Computed values

Task: estimate the GGA-PBEsol result for ScInAl2N4 (space group P2/m).
Answer: E_form -1.07 eV/atom

Q: What does GGA-PBEsol give for HgCd3S2Te2 (space group P3m1)?
A: The E_form is -0.39 eV/atom.

Task: estimate the HSE result for Al3B2Sb5 (space group R3m) (remark: doubtful: it includes the strain energy of another functional's geometry).
Answer: E_form 0.16 eV/atom

Q: What does r²SCAN give for PbAl2HfSe6 (space group R-3)?
A: The E_form is -1.03 eV/atom.

Q: What does PET-MAD-S 1.6 (machine-learned potential) give for NbNS (space group Immm)?
A: The E_form is -0.85 eV/atom.

Task: estimate the GGA-PBEsol result for Pt2NiZn (space group Cmmm).
Answer: E_form -0.33 eV/atom

Q: What does PET-OMat-S (machine-learned potential) give for ZrTiGe (space group P4/nmm)?
A: The E_form is -0.75 eV/atom.

Task: estimate the WC result for LiTiPdAl (space group F-43m).
Answer: E_form -0.59 eV/atom

Q: What does HSE give for CsTaF6 (space group Fm-3m)?
A: The E_form is -3.41 eV/atom.

Task: estimate the MACE-MPA-0 (machine-learned potential) result for CsVI3 (space group P63/mmc) (remark: not the ground state).
Answer: E_form -1.07 eV/atom

Task: estimate the PET-OMat-S (machine-learned potential) result for Mg2Pb2S3Se (space group R3m).
Answer: E_form -0.83 eV/atom

Task: estimate the SevenNet-l3i5 (machine-learned potential) result for HfZr2Ta3Mn6 (space group Cmmm).
Answer: E_form -0.13 eV/atom

Task: estimate the PET-OMat-S (machine-learned potential) result for Ag4SiGeSe6 (space group Cm).
Answer: E_form -0.22 eV/atom

Task: estimate the r²SCAN+SOC result for SrCaSe6 (space group P-4).
Answer: E_form -1.07 eV/atom

Q: What does r²SCAN give for Na2ZnO2 (space group Ibam)?
A: The E_form is -1.51 eV/atom.
When Na2ZnO2 (phase not stated) is measured, the formation enthalpy is -188 kcal/mol, or -1.63 eV/atom (298 K).

Q: What does LDA give for MoPt5 (space group P-62m)?
A: The E_form is -0.19 eV/atom.

Task: estimate the GGA-PBEsol result for Rb2AuCl (space group R-3m).
Answer: E_form -1.01 eV/atom

Q: What does HSE give for Ru5Ga (space group Cmmm)?
A: The E_form is 0.04 eV/atom.

Q: What does MACE-MPA-0 (machine-learned potential) give for KRbAl2Si2 (space group P4mm)?
A: The E_form is -0.07 eV/atom.

Q: What does GGA-PBEsol give for Zn2Cd4SeTe5 (space group P3m1)?
A: The E_form is -0.40 eV/atom.

Q: What does GGA-PBEsol give for BaZn3Al4 (space group P4/mmm)?
A: The E_form is -0.16 eV/atom.

Q: What does PET-OMat-S (machine-learned potential) give for Zn2PS4 (space group I-42m)?
A: The E_form is -0.36 eV/atom.

Q: What does r²SCAN give for TiPtRu2 (space group P4/mmm)?
A: The E_form is -0.52 eV/atom.

Task: estimate the N12 result for Sc6YN7 (space group I4/mmm).
Answer: E_form -1.69 eV/atom